DFT results

Ca$_{2}$Zn$_{5}$Al$_{2}$ (P4/mmm, tetragonal)
functional: optB88-vdW
remark: doubtful
density of states N(E) averaged over approximately E$_{F}$ ± 0.2 eV: 0.446 states/eV per atom

ordered Ga$_{0.75}$Al$_{0.25}$Se$_{0.75}$S$_{0.25}$ (P3m1, trigonal), +1.5% biaxial strain in the (0001) plane
functional: HSE06+D3
out-of-plane strain ε$_{⊥}$ for the (0001) orientation: -0.753 %

MoPO4 (Cmcm), at 15 GPa
functional: MACE-MPA-0 (machine-learned potential)
remark: not the ground state
G$_{VRH}$: 64.37 GPa
Hill-averaged Young's modulus: 171.8 GPa
Poisson's ratio (Voigt–Reuss–Hill average): 0.335
longitudinal sound velocity v$_{l}$ (polycrystalline): 7.368 km s⁻¹
speed of sound (shear waves, polycrystal): 3.673 km s⁻¹
Debye temperature from elastic constants: 550.5 K

Sc$_{2}$Au$_{4}$Cd$_{3}$ (P$\bar{3}$m1, trigonal)
functional: DFT-LDA
remark: doubtful: it includes the strain energy of another functional's geometry
formation energy per atom: -0.54 eV per atom

Cr$_{3}$Pt$_{13}$ (Amm2, orthorhombic)
functional: HISS
remark: not the ground state
total magnetic moment per atom: 0.79 μB/atom

Ti$_{5}$Rh (C2/m, monoclinic), +2.25% shear strain between [001] and [010]
functional: r²SCAN
mean distance to the closest neighbouring atom: 2.654 Å
minimum distance from Rh to its nearest neighbors: 2.586 Å
largest Rh–ligand distance in the first coordination shell: 3.338 Å

LiNbIrAl (F-43m)
functional: PET-OMAD-S (machine-learned potential)
formation energy per atom: -0.59 eV per atom

C$_{3}$H$_{5}$NTe$_{2}$ (P$\bar{1}$, triclinic), on the lattice of C3H5NSe2
functional: r2SCAN+D3(BJ)
calculated bandgap: 1.64 eV

Ta$_{7}$Ir (Pm$\bar{3}$, cubic)
functional: DFT-LDA
density of states N(E) averaged over approximately E$_{F}$ ± 0.2 eV: 0.880 states/eV per atom

PbHgSeTe (P4mm, tetragonal)
functional: PET-OMat-S (machine-learned potential)
remark: without LO-TO splitting
highest Γ-point phonon frequency: 143 cm⁻¹

ordered Cd$_{0.75}$Hg$_{0.25}$S (R3m, rhombohedral), +2% biaxial strain in the (11-20) plane
functional: GGA-PBEsol
median optical transition energy: 4.232 eV
E$_{strained}$ − E$_{unstrained}$: 5.162 meV/atom
direction-averaged in-plane stress σ$_{ip}$ (positive for tension): 1.787 GPa

La$_{2}$NiLiSi$_{4}$ (Amm2, orthorhombic)
functional: PET-OMat-S (machine-learned potential)
lowest zone-centre optic mode frequency (negative when imaginary): -81.67 cm⁻¹